First-principles data

Within SevenNet-l3i5 (machine-learned potential), CrAg<sub>3</sub> (space group #139) is found to have a formation energy of 0.2 eV per atom. C<sub>26</sub>H<sub>16</sub>O<sub>2</sub> (space group #14) (under biaxial strain of +1% in the (010) plane) was studied in HSE06+D3(BJ) (remark: doubtful: the cell isn't fully relaxed), where its electron effective mass equals 1.47 electron masses.